First-principles data

Calculations on a Ti_W× center in TiWNb2C4 (R3m) (32-atom simulation cell, with respect to the elemental phases) with MACE-MPA-0 (machine-learned potential) yield a defect formation energy of -2.52 eV. With r2SCAN, we obtain for a S_i× center in Zn6S2SeTe3 (Cm) (36-atom simulation cell, with respect to the elemental phases) a defect formation energy of 0.81 eV. With MS-B86bl, we obtain for a K_i× center in antifluorite IrK2Br6 (36-atom simulation cell, with respect to the elemental phases) (remark: doubtful: it includes the strain energy of another functional's geometry) a defect formation energy of -2.11 eV. With PET-OMat-S (machine-learned potential), we obtain for a neutral W vacancy (site 1 of 3) in TaNbW6 (Cmmm) (32-atom cell, from the pure elements) a defect formation energy of 3.50 eV. Calculations on an O_i× center in PtHfSr2O6 (C2/m) (30-atom simulation cell, with respect to the elemental phases) with PBEsol yield a defect formation energy of 1.32 eV. Calculations on a Pt_Cu× center (next to 7 Cu and 5 Pt) in Cu4NiPt3 (Amm2) (32-atom simulation cell, with respect to the elemental phases) with PBEsol yield a defect formation energy of 0.26 eV. With vdW-DF, we obtain for a V_Rh× center (site 2 of 3) in InRh4Sr2As3 (P-4m2) (30-atom simulation cell, with respect to the elemental phases) (remark: doubtful: it includes the strain energy of another functional's geometry) a defect formation energy of 0.68 eV. With PBEsol, we obtain for a V_Ga× center (site 2 of 2) in AlGa2N3 (P31m) (36-atom simulation cell, with respect to the elemental phases) a defect formation energy of 7.64 eV. Calculations on a V_Te× center (site 2 of 2) in Pt5S5Se3Te2 (P3m1) (45-atom simulation cell, with respect to the elemental phases) with r2SCAN+D3(BJ) yield a defect formation energy of 1.53 eV. Calculations on an O_i× center in SnGe6STe6 (Cm) (42-atom simulation cell, with respect to the elemental phases) with PBEsol yield a defect formation energy of -0.48 eV. Calculations on a V_Ti× center (site 2 of 2) in ZnPd5Ti4 (P4/mmm) (40-atom simulation cell, with respect to the elemental phases) with r2SCAN+SOC (remark: doubtful: it includes the strain energy of another functional's geometry) yield a defect formation energy of 1.78 eV. Calculations on a Pt_Mg× center in Pt3Mg2Si (R-3m) (24-atom simulation cell, with respect to the elemental phases) with LDA (remark: doubtful: it includes the strain energy of another functional's geometry) yield a defect formation energy of 1.57 eV. With r2SCAN, we obtain for a V_O× center (next to 2 Zn) in ZnSr2O3 (Immm) (30-atom simulation cell, with respect to the elemental phases) a defect formation energy of 4.67 eV. With r2SCAN, we obtain for a V_Sn× center in CaLa2CSn (P4/mmm) (30-atom simulation cell, with respect to the elemental phases) a defect formation energy of 3.74 eV. With HSE06, we obtain for a V_I× center in K2TeBr4I2 (C2/m) (36-atom simulation cell, with respect to the elemental phases) (remark: doubtful: it includes the strain energy of another functional's geometry) a defect formation energy of 0.97 eV. Calculations on a neutral Nb vacancy in NbMn4In (F-43m) (24-atom cell, from the pure elements) with r2SCAN yield a defect formation energy of 2.16 eV.